With DFT-HSE06, we obtain for Zr2MnIn in P4/mmm a computed Eg of 0.00 eV.
With DFT-HSE06, we obtain for MoSn₂S₂Se₄ in P3m1, #156 (at 6 gigapascals) a computed Eg of 0.00 eV.
With DFT-r2SCAN, we obtain for TaNb2Co8Al in R3m (no spin) a computed Eg of 0.00 eV.
With AM05, we obtain for Nb₂TaMo₆ in C2/m, #12 (-4.5% uniaxial strain parallel to [100]) a computed Eg of 0.00 eV.
Calculations on rhombohedral BaBiO3 in R-3 with SG4 (remark: doubtful: the cell's symmetry or starting geometry may have kept it from a lower structure) yield a computed Eg of 0.36 eV.
With BLYP, we obtain for In₆P₃AsSb₂ in P3m1, #156 (+1% uniaxial strain parallel to [0001]) a computed Eg of 0.00 eV.
With DFT-HSE06, we obtain for NiCu6 in Fmmm a computed Eg of 0.00 eV.
Calculations on ordered Zr₀.₇₅Ti₀.₂₅Sb in P-6m2, #187 (ordering with P-6m2 symmetry, 50% of pairs unlike) with DFT-HSE06 yield a computed Eg of 0.00 eV.
With HSE12s, we obtain for Ag3In2 in C2/m a computed Eg of 0.00 eV.
Calculations on RhIn₃ in P4₂/mnm, #136 (at 6 gigapascals) with TASK yield a computed Eg of 0.00 eV.
Calculations on HfNi₆Ge₆ in P6/mmm, #191 with HSE12s+SOC yield a computed Eg of 0.00 eV.
Calculations on orthorhombic ZnSiN₂ in Pna2₁, #33 with HSEsol yield a computed Eg of 4.77 eV.
In the lab, MgO (rock salt, Fm-3m) at ambient pressure shows a band gap of 7.7 eV. With LMBJ, we obtain for MgO in Pm-3m (at 4 GPa) a computed Eg of 5.13 eV.
Calculations on GeC₂N₄ in Pn-3m, #224 with SCAN+rVV10 yield a computed Eg of 4.88 eV.
Calculations on LaPdCuGa in R3m, #160 with DFT-HSE06 yield a computed Eg of 0.00 eV.
Calculations on D022 VAl₃ (-1% biaxial strain parallel to (110)) with PBEsol+DMFT yield a computed Eg of 0.00 eV.
Calculations on IrCo₆Ni₅ in Cmmm, #65 (+3% uniaxial strain parallel to [001]) with DFT-HSE06 yield a computed Eg of 0.00 eV.
In the lab, Cr3B4 (Immm) shows a band gap of 0 eV (metallic, no gap). Calculations on Cr₃B₄ in Immm, #71 with DFT-HSE06 yield a computed Eg of 0.00 eV.
With DSH, we obtain for Rb₃TaTe₄ in I-43m, #217 a computed Eg of 2.74 eV.
With DFT (LDA), we obtain for Ca₂BiI in R-3m, #166 (same cell size and shape as Sr₂BiI) a computed Eg of 1.08 eV.
With DFT-PBEsol, we obtain for ordered In₁.₅Al₀.₅NSb in Cm, #8 a computed Eg of 0.00 eV.
Calculations on CrPt₅ in Pm, #6 (-1.2% uniaxial strain parallel to [010]) with DFT-HSE06 yield a computed Eg of 0.00 eV.
With DFT-HSE06, we obtain for HfRuGe in P-6m2, #187 (same cell size and shape as NbRuGe) a computed Eg of 0.00 eV.
With DFT (LDA), we obtain for Si₂S₃ in P-31m, #162 a computed Eg of 0.00 eV.
In the lab, unstrained Ti2Rh (phase not stated) shows a band gap of 0 eV (a metal, no gap). Calculations on Ti₂Rh in I4/mmm, #139 (+1.5% uniaxial strain parallel to [001]) with DFT-HSE06 yield a computed Eg of 0.00 eV.
Calculations on AlIn2Sb3 in Imm2 with DFT-r2SCAN yield a computed Eg of 0.00 eV.
Calculations on ZrTiGe in P-62m, #189 with DFT-PBEsol yield a computed Eg of 0.00 eV.
Calculations on NiCdF₆ in R-3, #148 with MN12-SX yield a computed Eg of 4.36 eV.
With DFT-r2SCAN, we obtain for FeAuSb₄ in P2/m, #10 (-3% biaxial strain parallel to (001)) a computed Eg of 0.00 eV.
With DFT-HSE06, we obtain for Ti₅Ni₆Al in Immm, #71 (same cell size and shape as Ti₅Ru₆Al) a computed Eg of 0.00 eV.
With SCAN, we obtain for In₇N₃Sb₂As₂ in P1, #1 a computed Eg of 0.00 eV.
With HISS, we obtain for BaAu2Si in R3m a computed Eg of 0.00 eV.